Q: What does MACE-MPA-0 (machine-learned potential) give for Cu$_{4}$NaSO$_{3}$ in P3m1 (remark: doubtful: the cell and its end members may not have kept one structure)?
A: The ΔE$_{mix}$ vs. P$\bar{3}$m1 NaCu$_{4}$S$_{4}$ and P$\bar{3}$m1 NaCu$_{4}$O$_{4}$ is 60.02 meV atom⁻¹.